PBEsol run on CuAl2 (I4/mcm), randomly placed Sb atoms on Al sites, 2.9 per 100 lattice sites, or 4% of the Al sites finished: typical Sb–Sb nearest-neighbor distance = 4.94 Å, typical shortest Sb–Cu distance for each Sb atom = 2.64 Å, typical shortest Sb–Al distance for each Sb atom = 2.76 Å, typical Cu–Cu nearest-neighbor distance = 2.42 Å, typical shortest Cu–Al distance for each Cu atom = 2.53 Å, typical Al–Al nearest-neighbor distance = 2.71 Å
RPBE run on lead solute at the Σ5 (210)[001] coincidence-site-lattice symmetric tilt boundary in bcc molybdenum, 1 solute atom per 0.89 nm² (remark: the same calculation in r2SCAN missed its lab check) finished: impurity segregation energy from substitutional solution in bulk molybdenum, energetically most favourable site (negative if bound) = -1.42 eV
r2SCAN run on corundum-type Ga2O3, S substitutional on O, uncharged finished: S displacement from the ideal lattice site = 0.09 Å
r2SCAN run on Au2Ca (Imma, no. 74) (remark: not checked against measurements) finished: (ħω_p,a)² = 35.4 eV², squared Drude plasma frequency (ħω_p)² along b = 21.2 eV², square of the intraband plasma energy along the c axis = 29.1 eV²